DFT results

Sn3GeC2 (space group I-4m2) | HSE06 (remark: doubtful: the cell and its end members may not have kept one structure) | mixing energy relative to Ge2C and Sn2C in the I-4m2 structure: 23.50 meV/atom